First-principles data

The reaction O-H* + Mo(NtBu)2(NMe2)2 → O-Mo(NtBu)2(NMe2)* + HNMe2 (Mo(NtBu)2(NMe2)2 = bis(tert-butylimido)bis(dimethylamido)molybdenum) at a full inhibitor layer of (dimethylamino)trimethylsilane (bound by SiMe3(NMe2) + H* → SiC3H9* + C2H7N; 2.7 per nm²), less one molecule per cell, on non-crystalline Al2O3 with 7.2 surface OH groups per square nanometer (1.11 nm² supercell) was studied in optB88-vdW//r2SCAN+rVV10 (remark: not checked against measurements; crowded by its periodic images; from a constrained structure, not a true saddle; one patch of a glass that a learned potential made; the slab has a lower form; the true top may be higher), where its barrier height measured from the adsorbed state equals 0.96 eV.